Sb2Te3, Sb primary knock-on atom (PKA), tetradymite structure, bonded to 6 Te, 140-atom cell at 0 K, at r2SCAN+rVV10's lattice, kicked about 3° off [0001], 53° from pointing at a bonded neighbour, on a line that passes 2.2 Å from the Te atom 4.8 Å ahead, one trajectory after a recoil of 4.38 eV; r²SCAN (remark: not checked against measurements); trajectory's peak potential energy above that of the defect-free crystal: 3.58 eV
O2Si, Si primary knock-on atom (PKA), α-quartz structure, bonded to 4 O, 180-atom cell at 0 K, kicked about 3° off [10-10], 50° from pointing at a bonded neighbour, on a line that passes 1.0 Å from the O atom 4.0 Å ahead, one trajectory after a recoil of 35.7 eV; r²SCAN molecular dynamics; potential energy relative to the perfect crystal at 37.56 fs: 26.70 eV; potential energy relative to the perfect crystal at 56.36 fs: 24.89 eV; potential energy relative to the perfect crystal at 82.23 fs: 23.12 eV; potential energy relative to the perfect crystal at 124.34 fs: 19.36 eV; potential energy relative to the perfect crystal at 185.31 fs: 18.30 eV; potential energy relative to the perfect crystal at 276.85 fs: 15.51 eV
AlAs in F-43m, Al primary knock-on atom (PKA), bonded to 4 As, 144-atom cell at 0 K, kicked about 3° off [111], 3° from pointing at a bonded neighbour, on a line that passes 0.1 Å from the As atom 2.5 Å ahead, one trajectory after a recoil of 24.8 eV; r²SCAN molecular dynamics; potential energy relative to the perfect crystal at 3.4 fs: 1.62 eV; potential energy relative to the perfect crystal at 5.17 fs: 4.70 eV; potential energy relative to the perfect crystal at 7.12 fs: 10.60 eV; potential energy relative to the perfect crystal at 11.09 fs: 18.88 eV; potential energy relative to the perfect crystal at 15.98 fs: 5.39 eV; potential energy relative to the perfect crystal at 24.24 fs: 2.01 eV
GaInO4Zn, O primary knock-on atom (PKA), layered, Ga/Zn-ordered structure, axes b < a < c, bonded to 2 Ga and 2 Zn, 182-atom cell at 0 K, kicked about 3° off the line of one of its bonds, towards that neighbour, 3° from pointing at a bonded neighbour, 82° from the c axis, on a line that passes 0.1 Å from the Ga atom 1.9 Å ahead, one trajectory after a recoil of 35.7 eV; PBEsol on r²SCAN geometries (remark: not checked against measurements; may be off, as a trajectory didn't conserve energy well); trajectory's peak potential energy above that of the defect-free crystal: 28.73 eV